First-principles data

single silicon adatom on a bare MgO(100) surface / transition-state theory on PBEsol with r2SCAN+rVV10's prefactor (remark: the same calculation in r2SCAN+rVV10 missed its lab check on barriers; assumes that the spin changes freely along the path) / rate per path of hopping in the easiest direction (25 °C) 2.7 s⁻¹ / rate per path of hopping in the easiest direction (100 °C) 670 s⁻¹ / rate per path of hopping in the easiest direction (250 °C) 350000 s⁻¹ / rate per path of hopping in the easiest direction (400 °C) 1.1e+07 s⁻¹